Calculated properties

Within PBEsol with a finer k-mesh on r²SCAN+rVV10 geometries, a shorted capacitor of wurtzite Al0.67Sc0.33N (0001) between Pt(111) electrodes (8 cation planes thick, ordered alloy with zigzag chains of the rarer cation, fcc Pt strained to fit the film, abrupt single-domain model, polarized from bottom to top, with one N vacancy in the layer of cation plane 4 from the bottom, one per 55 Å², neutral cell) (remark: not checked against measurements) is found to have an uncorrected vacancy formation energy referenced to N₂ at 0 K of 3.67 eV.

a Pca2_1 Hf₀.₅Zr₀.₅O₂(111) ferroelectric capacitor with Ir(111) electrodes under short-circuit boundary conditions (6 cation planes thick, ordered alloy, fcc Ir strained to fit the film, abrupt single-domain model, polarization counted from cubic fluorite, polarized from bottom to top, with one O vacancy just above cation plane 5 from the bottom (by its place in the cubic fluorite), on a site that is threefold in the bulk, one per 45 Å², neutral cell) was studied in RPBE on r²SCAN+rVV10 geometries (remark: not checked against measurements; the vacancy moved to another sort of site, and these values are for that one), where its uncorrected vacancy formation energy referenced to O₂ at 0 K equals 2.72 eV.

Within r²SCAN+rVV10, a w-AlN(0001) parallel-plate capacitor (IrAl(110) plates, shorted, V = 0) (8 cation planes thick, CsCl-type IrAl strained to fit the film, abrupt single-domain model, polarized from bottom to top, with one N vacancy in the outermost layer at the top interface, one per 83 Å², neutral cell) (remark: not checked against measurements; the electrode is strained by up to 5.8%) is found to have an uncorrected vacancy formation energy referenced to N₂ at 0 K of 3.39 eV, a number of electrons donated by the defect to the bottom electrode's own atoms (Bader analysis) of 0.07 and a defect-induced change in total Bader electron population of the top electrode's host atoms of 0.70.

a shorted MIM capacitor with a wurtzite Al₀.₆₇Sc₀.₃₃N(0001) dielectric and Ir(111) electrodes (8 cation planes thick, ordered alloy with zigzag chains of the rarer cation, fcc Ir strained to fit the film, abrupt single-domain model, polarized from bottom to top, with one N vacancy in the outermost layer at the top interface, one per 55 Å², neutral cell) was studied in LDA on r²SCAN+rVV10 geometries (remark: not checked against measurements), where its uncorrected vacancy formation energy referenced to N₂ at 0 K equals 2.34 eV.